ZrTiN<sub>2</sub> (11-20) (space group R-3m), 7.8 Å thick film / DFT (r2SCAN) / surface energy 2.80 J m⁻²
TaNbO5 (space group P21/m), (010) surface, 5.7 Å film / HSE06@PBE / theoretical lowest direct band-gap energy E<sub>dir</sub> 4.586 eV
Al<sub>3</sub>P<sub>2</sub>As (11-20) (space group P3m1), 9.8 Å thick film / PBE+D3(BJ) / theoretical lowest direct band-gap energy E<sub>dir</sub> 1.030 eV
zinc blende AlSb (110), 4.4 Å thick film / DFT (r2SCAN) / CBM depth below vacuum 3.69 eV [measured: electron affinity 3.65 eV (single crystal, (110) face, photoelectric threshold minus gap)]
cerussite (PbCO3) (space group Pnma), (010) surface, 5.2 Å film / SCAN / CBM depth below vacuum 2.87 eV
SiGe<sub>3</sub>C<sub>4</sub>, two-dimensional crystal / DFT (PBE) / average nearest-neighbor distance ⟨d<sub>NN</sub>⟩ 1.832 Å / thickness d from the bottommost to the topmost atom 0.000 Å / unit-cell parameter a 6.433 Å / mean bond length at the Si site for 3-fold coordination 1.803 Å / mean bond length at the Ge site for 3-fold coordination 1.876 Å
InCu<sub>7</sub>O<sub>4</sub> (space group C2/m), neutral missing Cu atom (site 4 of 4), 24-atom simulation cell / DFT (r2SCAN) / average outward relaxation of the first-neighbor shell around the defect 0.088 Å / largest displacement of a host atom 0.120 Å
Sr<sub>2</sub>ZnTeO<sub>6</sub> (space group Fm-3m) / MACE-MPA-0 (machine-learned potential) / Voigt-Reuss-Hill Poisson ratio ν<sub>VRH</sub> 0.283 / polycrystalline longitudinal sound velocity 5.863 km s⁻¹ / shear sound speed (polycrystalline) 3.227 km s⁻¹ / Debye temperature from elastic constants 453.6 K
HfZrTi<sub>2</sub>S<sub>8</sub> (space group P1) / DFT (PBEsol) / direction-averaged hole mass m<sub>h</sub> (harmonic mean) 0.388 mₑ
skippenite (Bi2Se2Te) (space group R-3m), sheet, 3 layers / DFT (LDA) / CBM depth below vacuum 5.14 eV
TiSi2-type TiGe<sub>2</sub> (100), 7.4 Å thick film / DFT (LDA) / average nearest-neighbor distance ⟨d<sub>NN</sub>⟩ 2.521 Å / separation of the film's two opposite outermost atomic planes 6.192 Å / closest atom–atom distance 2.499 Å
GaSc<sub>3</sub>N<sub>4</sub> (space group P-43m), neutral F interstitial, 32-atom supercell, referenced to the pure elements / DFT (r2SCAN) (remark: doubtful: it includes the strain energy of another functional's geometry) / E<sub>f</sub> -1.54 eV